DFT results

We ran phonons alone in r²SCAN, at 300 K on O-phase Ti2NbAl and found that its electron MFP at 300 K (r²SCAN, incl. SOC correction if any) is 2.9 nm and its phonon-limited electrical resistivity at 300 K is 66.12 micro-ohm cm. When CoOs (space group Pmma, No. 51) (double counting: fixed, bands: pbesol, kelvin: 600) is calculated with PBEsol+DMFT at 600 K with a fixed double counting (remark: with mostly assumed scattering), the S²σ (paramagnetic, DMFT, T = 600 K) is 0.1 μW/(cm K²) and the electronic contribution to the thermal conductivity of the paramagnetic phase at 600 K (DMFT) is 53.9 W/(m·K).